First-principles data

HgZnSeTe [C2], P1 order with 67% unlike pairs by PBEsol => energy relative to the Cc order 8.033 meV/atom
Mg3S2Se [Cm] by PET-OMAD-S+D3(BJ) (machine-learned potential) => energy relative to the Cc order 2.479 meV/atom
Cu2SiSe3 [Cm], Imm2 order by rSCAN (remark: doubtful: it includes the strain energy of another functional's geometry) => energy relative to the Cc order 8.071 meV/atom
AlGaSSe2 [Cm, monoclinic], Cm chemical order, 71% hetero-pairs by PET-OMAD-S (machine-learned potential) => energy relative to the Cc order 0.288 meV/atom
Hg3SeTe2 [Cm, monoclinic], Imm2-ordered by LDA (remark: doubtful: it includes the strain energy of another functional's geometry) => energy relative to the Cc order 0.628 meV/atom
AuSn2Sb3 [Cm, monoclinic], Cm-ordered by OFR2 (remark: doubtful: it includes the strain energy of another functional's geometry) => energy relative to the Cc order 15.01 meV/atom
HgZn2Te3 [Cm, monoclinic], Imm2-ordered by HSE06 => energy relative to the Cc order 0.577 meV/atom
CuInSeS [Cc], P1 order with 67% unlike pairs by PET-OMat-S (machine-learned potential) => energy relative to the Cc order -0.012 meV/atom
CdGePAs [Pc, monoclinic] by SCAN+rVV10 (remark: doubtful: it includes the strain energy of another functional's geometry) => energy relative to the Cc order 1.768 meV/atom
Zn2SnAs3 [Cm, monoclinic], Imm2-ordered by N12 (remark: doubtful: it includes the strain energy of another functional's geometry) => energy relative to the Cc order 0.704 meV/atom